Within PBEsol, Br substituting for S (site 2 of 2) in KS (P-62m) (8.33% Br) (remark: doubtful: the moment doesn't fit the electron count, so bands are partly filled on this k-mesh) is found to have a net spin moment of the cell of 0.794 μB and a largest spin moment on one atom of 0.397 μB. Mg substituting for Al in InAl3As4 (P-43m) (sublattice concentration 1/12) was studied in PBE, where its lattice constant a equals 5.858 Å, its mean distance from the doped site to its 4 nearest neighbours equals 2.603 Å and its change in volume per atom equals 0.979 %. Within AM05, Ta substituting for Ti (site 1 of 2) in TiSi2C3 (P3m1) (sublattice concentration 1/8) is found to have a theoretical widest gap near the Fermi level of 1.037 eV and a theoretical gap between filled and empty levels of 0.000 eV. TiNbC2 (R-3m) was studied in r²SCAN, where its density of states within about 0.2 eV of the Fermi level equals 0.299 states/eV per atom and its mean Fermi velocity equals 6.575 10⁵ m/s. CoRhAl2(110) (P4/mmm) (8.3-Å-thick slab) was studied in PBE, where its work function equals 4.84 eV. Within r²SCAN, TaMoCN(11-20) (P3m1) (5.9-Å-thick slab) is found to have a work function of 3.78 eV. A neutral Mo vacancy (site 2 of 2) in TiMoN2 (P3m1) (32-atom cell, from the pure elements) was studied in r²SCAN, where its defect formation energy equals 0.92 eV. Within r²SCAN, KSn2Cl5 (I4/mcm) is found to have an energy of formation of -1.45 eV/atom.